DFT results

With r²SCAN, we obtain for the (001) orthorhombic KSrRu$_{4}$P$_{4}$ surface in Cmmm, no. 65 a dissociative adsorption barrier of gas-phase N$_{2}$ (r2SCAN) of 1.96 eV, an energy barrier for N$_{2}$ dissociation from the molecularly adsorbed state (r²SCAN) of 2.71 eV, a r²SCAN transition state energy for dissociative chemisorption of N$_{2}$ of 1.96 eV, a r2SCAN E$_{ads}$(N$_{2}$, molecular) of -0.74 eV and a N$_{2}$ dissociated-state energy with the fragments next to each other (r2SCAN meta-GGA) of 0.51 eV. Calculations on the (11$\bar{1}$) monoclinic Y$_{2}$Ru$_{2}$Al surface in C2/c, no. 15 with r²SCAN (remark: on (11−1), with the saddle 0.77 eV below the gas) yield a dissociative adsorption barrier of gas-phase N$_{2}$ (r2SCAN) of 0.00 eV.